Within DFT (r2SCAN), Ti<sub>2</sub>Pt<sub>2</sub>GaSb (I-42d, #122) is found to have an avg. on-site spring constant k of Ti of 169 N/m, an avg. on-site spring constant k of Pt of 202 N/m, an avg. on-site spring constant k of Ga of 127 N/m and an avg. on-site spring constant k of Sb of 198 N/m.